Computed values

Formula  Space group  Method  E_form [eV per atom]
ZnCdMg₂S₄  Amm2, No. 38  AM05  -1.0